Computed values

PBEsol ΔSCF on r2SCAN+rVV10 geometries run on hydroxylated hexagonal La2O3(0001), with 10.0 OH per nm², surface O atom (bonded to H and 3 La; 0.3 Å below the surface's top heavy atom; one of 10 alike) (remark: its lab check passed, but had no case like this; one of several forms of this termination; the surface is metastable, as it has a lower form; the substrate's O line converged slowly; a little less sure, as it converged slowly) finished: core-level O 1s binding-energy shift (relative to the substrate's own line) = 2.35 eV
HSE06 ΔSCF run on o-Hf0.5Zr0.5O2(100) on a-SiO2, O atom (bonded to 2 Hf at 2.06 to 2.11 Å and 1 Zr at 2.14 Å; 2.7 Å from the defect's centre; 5.7 Å into the orthorhombic Hf0.5Zr0.5O2 from the interface) at an O vacancy (charge +1; spin moment 1 μB; 3.0 Å into the orthorhombic Hf0.5Zr0.5O2 from the interface) in a stack (remark: atoms' shifts narrowly missed their lab check; one small model of the interface; the alloy is an ordered stand-in; the mean of any spin-split line) finished: core-level O 1s binding-energy shift (relative to the same atom without the defect) = 0.16 eV